When rhombohedral La$_{3}$Fe$_{7}$B$_{2}$ [R$\bar{3}$m] is calculated with r2SCAN, the formation energy per atom is 0.0 eV/atom.

We ran r²SCAN+rVV10 on RbRaNbS4 [P21/m] and found that its formation energy per atom is -1.6 eV/atom.

When Na2BaTiO4 [I-42m] is calculated with r2SCAN, the formation energy per atom is -2.7 eV/atom.

We ran r²SCAN+U on trigonal Al$_{2}$CrF$_{9}$ [P$\bar{3}$m1] and found that its formation energy per atom is -3.6 eV/atom.

We ran r2SCAN on hexagonal ScPtGe [P6$_{3}$mc] and found that its formation energy per atom is -1.1 eV/atom.

When orthorhombic La$_{3}$Ru$_{2}$Cu$_{2}$Ge$_{4}$ [Immm] is calculated with r2SCAN, the formation energy per atom is -0.7 eV/atom.

We ran r2SCAN on Ba2SrCa [P2/m] and found that its formation energy per atom is 0.0 eV/atom.

We ran r2SCAN on hexagonal Hf$_{2}$NiAsP [P6$_{3}$/mmc] and found that its formation energy per atom is -1.1 eV/atom.

When monoclinic Li$_{2}$MnI$_{5}$ [Cm] is calculated with r²SCAN+U+rVV10, the formation energy per atom is -0.9 eV/atom.

We ran r2SCAN on tetragonal PaIrAl$_{5}$ [P4/mmm] and found that its formation energy per atom is -0.6 eV/atom.

When monoclinic Ca$_{3}$Ag$_{4}$Zn$_{2}$ [C2/m] is calculated with r2SCAN, the formation energy per atom is -0.3 eV/atom.

When Cs6Au2OBr2 [C2/m] is calculated with r²SCAN+rVV10, the formation energy per atom is -1.1 eV/atom.

When triclinic IrSi$_{3}$As$_{2}$ [P1] is calculated with r2SCAN, the formation energy per atom is -0.3 eV/atom.

When orthorhombic CrAlSi [Fdd2] is calculated with r2SCAN, the formation energy per atom is -0.2 eV/atom.

We ran r2SCAN on tetragonal HfPd$_{7}$Ge$_{2}$ [I4/mmm] and found that its formation energy per atom is -0.6 eV/atom.

We ran r2SCAN on Rh7Al [Fm-3m] and found that its formation energy per atom is -0.3 eV/atom.

When tetragonal HoIrSi$_{3}$ [I4mm] is calculated with r2SCAN, the formation energy per atom is -0.8 eV/atom.

We ran r2SCAN on rhombohedral Sc$_{2}$Mn$_{2}$Fe$_{15}$ [R$\bar{3}$m] and found that its formation energy per atom is 0.0 eV/atom.

We ran r2SCAN on monoclinic RbLiInF$_{5}$ [C2/c] and found that its formation energy per atom is -3.0 eV/atom.

We ran r2SCAN on orthorhombic La$_{5}$IrSn$_{2}$ [Pbam] and found that its formation energy per atom is -0.8 eV/atom.

We ran r²SCAN+rVV10 on orthorhombic Na$_{2}$GeAs$_{2}$ [Ibam] and found that its formation energy per atom is -0.4 eV/atom.

When triclinic Tl$_{2}$PbVCl$_{6}$ [P$\bar{1}$] is calculated with r²SCAN+U+rVV10, the formation energy per atom is -1.3 eV/atom.

When triclinic K$_{2}$CrMoN$_{4}$ [P1] is calculated with r2SCAN, the formation energy per atom is -0.6 eV/atom.

When BaMg5Ge2 [Immm] is calculated with r2SCAN, the formation energy per atom is -0.4 eV/atom.

When monoclinic TmCrCl$_{6}$ [C2] is calculated with r²SCAN+U+rVV10, the formation energy per atom is -2.0 eV/atom.

We ran r2SCAN on cubic K$_{4}$NaHg$_{3}$F$_{12}$ [Im$\bar{3}$m] and found that its formation energy per atom is -2.2 eV/atom.

When tetragonal Rh$_{2}$HfIn [I4/mmm] is calculated with r2SCAN, the formation energy per atom is -0.9 eV/atom.

When monoclinic Y$_{8}$NiGa$_{2}$ [C2/m] is calculated with r2SCAN, the formation energy per atom is -0.3 eV/atom.

We ran r2SCAN on orthorhombic TaPdPt$_{2}$ [Pmmn] and found that its formation energy per atom is -0.7 eV/atom.

We ran r²SCAN+rVV10 on monoclinic CuUCl$_{6}$ [C2/m] and found that its formation energy per atom is -1.7 eV/atom.

We ran r2SCAN on rhombohedral Na$_{3}$In$_{3}$SnS$_{8}$ [R$\bar{3}$m] and found that its formation energy per atom is -1.0 eV/atom.

When tetragonal Pd$_{5}$GeBi [P4/mmm] is calculated with r2SCAN, the formation energy per atom is -0.4 eV/atom.